DFT results

## Sc2Ti2Cu8In3Ga (I4/mmm)
GGA-PBEsol results
net magnetization: 0.06 μB/atom